When Ga₃RuEr in Pm3̄m, #221 is calculated with r²SCAN (remark: metallic, and in good metals electrons carry most of the heat), the B/G is 1.89, the longitudinal sound velocity vL is 4.78 km s⁻¹, the transverse sound velocity is 2.66 km s⁻¹, the mean sound velocity vm is 2.97 km s⁻¹, the θ_Debye is 343 K and the minimum phonon thermal conductivity is 0.85 W m-1 K-1.
We ran r²SCAN on the 193Ir Mössbauer spectrum of Ta5Nb5Ir2 in C2/m and found that its δ(Ir) relative to metallic Ir is 1.32 mm/s.